Simulation summary

When Hf5Ge3P in P63/mcm is calculated with r2SCAN meta-GGA, the mean Bader charge (Hf) is 1.31 e, the mean Bader charge (Ge) is -1.66 e and the mean Bader charge (P) is -1.56 e.
We ran r2SCAN meta-GGA on tetragonal ZnCo2Cr in P4/mmm and found that its mean Bader charge (Cr) is 0.62 e, its mean Bader charge (Co) is -0.35 e and its mean Bader charge (Zn) is 0.09 e.
When tetragonal Mn5Cr4 in I4/mmm is calculated with r2SCAN meta-GGA, the mean Bader charge (Cr) is 0.05 e and the mean Bader charge (Mn) is -0.04 e.
When infinite-layer CuSrO2 in P4/mmm is calculated with r2SCAN meta-GGA, the mean Bader charge (Sr) is 1.58 e, the mean Bader charge (Cu) is 0.99 e and the mean Bader charge (O) is -1.28 e.
When tetragonal Ni9TiSb2 in P4/mmm is calculated with r2SCAN meta-GGA, the mean Bader charge (Ti) is 1.46 e, the mean Bader charge (Ni) is -0.23 e and the mean Bader charge (Sb) is 0.30 e.
When rhombohedral La8Si3Te4S in R-3m is calculated with r2SCAN+rVV10, the mean Bader charge (La) is 1.56 e, the mean Bader charge (Si) is -1.91 e, the mean Bader charge (Te) is -1.32 e and the mean Bader charge (S) is -1.48 e.
We ran r2SCAN meta-GGA on hexagonal CuNi3 in P-6m2 and found that its mean Bader charge (Ni) is -0.01 e and its mean Bader charge (Cu) is 0.03 e.
We ran r2SCAN+rVV10 on triclinic C18H10CuN4O4 in P-1 and found that its mean Bader charge (Cu) is 1.21 e, its mean Bader charge (C) is 0.43 e, its mean Bader charge (O) is -1.24 e, its mean Bader charge (N) is -1.28 e and its mean Bader charge (H) is 0.11 e.
We ran r2SCAN meta-GGA on monoclinic PtPdNi2Fe in P21/m and found that its mean Bader charge (Fe) is 0.70 e, its mean Bader charge (Ni) is 0.03 e, its mean Bader charge (Pd) is -0.20 e and its mean Bader charge (Pt) is -0.56 e.
When monoclinic FeAgK2Cl6 in P21/c is calculated with r2SCAN+U+rVV10, the mean Bader charge (K) is 0.87 e, the mean Bader charge (Ag) is 0.67 e, the mean Bader charge (Fe) is 1.66 e and the mean Bader charge (Cl) is -0.68 e.
We ran r2SCAN+rVV10 on monoclinic Bi2Sr6PI3 in C2/m and found that its mean Bader charge (Sr) is 1.44 e, its mean Bader charge (Bi) is -1.96 e, its mean Bader charge (P) is -2.07 e and its mean Bader charge (I) is -0.88 e.
We ran r2SCAN+U+rVV10 on K2MnSnI6 in R-3 and found that its mean Bader charge (K) is 0.85 e, its mean Bader charge (Mn) is 1.22 e, its mean Bader charge (Sn) is 1.00 e and its mean Bader charge (I) is -0.65 e.
We ran r2SCAN meta-GGA on V3S in P42/nbc and found that its mean Bader charge (V) is 0.57 e and its mean Bader charge (S) is -1.70 e.
We ran r2SCAN meta-GGA on orthorhombic Nb2Ti3Ge4 in Pnma and found that its mean Bader charge (Ti) is 1.21 e, its mean Bader charge (Nb) is 0.91 e and its mean Bader charge (Ge) is -1.36 e.
We ran r2SCAN meta-GGA on Na2Sc(CO3)(PO4) in P21/m and found that its mean Bader charge (Na) is 0.90 e, its mean Bader charge (Sc) is 2.16 e, its mean Bader charge (C) is 2.37 e, its mean Bader charge (P) is 3.88 e and its mean Bader charge (O) is -1.46 e.
We ran r2SCAN meta-GGA on Ba2AgAu6Ga in R-3m and found that its mean Bader charge (Ba) is 1.42 e, its mean Bader charge (Ag) is 0.02 e, its mean Bader charge (Au) is -0.59 e and its mean Bader charge (Ga) is 0.71 e.
When hexagonal BaCoCO3F2 in P63 is calculated with r2SCAN+U, the mean Bader charge (Ba) is 1.73 e, the mean Bader charge (Co) is 1.45 e, the mean Bader charge (C) is 2.38 e, the mean Bader charge (O) is -1.31 e and the mean Bader charge (F) is -0.82 e.
We ran r2SCAN meta-GGA on MnRh4CuIn2 in P4/mmm and found that its mean Bader charge (Mn) is 0.87 e, its mean Bader charge (Rh) is -0.60 e, its mean Bader charge (Cu) is 0.18 e and its mean Bader charge (In) is 0.68 e.
When monoclinic MnNaCsBr4 in P21/m is calculated with r2SCAN+U+rVV10, the mean Bader charge (Cs) is 0.86 e, the mean Bader charge (Na) is 0.89 e, the mean Bader charge (Mn) is 1.28 e and the mean Bader charge (Br) is -0.75 e.
When monoclinic AgCs4IBr2 in P2/m is calculated with r2SCAN+rVV10, the mean Bader charge (Cs) is 0.80 e, the mean Bader charge (Ag) is -0.72 e, the mean Bader charge (I) is -0.81 e and the mean Bader charge (Br) is -0.84 e.
We ran r2SCAN meta-GGA on orthorhombic Sn5Zn6Ca3 in Pmmn and found that its mean Bader charge (Ca) is 1.38 e, its mean Bader charge (Zn) is -0.15 e and its mean Bader charge (Sn) is -0.65 e.
We ran r2SCAN meta-GGA on monoclinic BiP4O12 in C2/c and found that its mean Bader charge (Bi) is 2.42 e, its mean Bader charge (P) is 3.88 e and its mean Bader charge (O) is -1.49 e.
We ran r2SCAN+U+rVV10 on Cs2InVBr6 in Fm-3m and found that its mean Bader charge (Cs) is 0.87 e, its mean Bader charge (In) is 0.82 e, its mean Bader charge (V) is 1.60 e and its mean Bader charge (Br) is -0.69 e.
We ran r2SCAN+U on cubic Cr4Co3LaO12 in Im-3 and found that its mean Bader charge (La) is 2.13 e, its mean Bader charge (Co) is 1.52 e, its mean Bader charge (Cr) is 1.90 e and its mean Bader charge (O) is -1.19 e.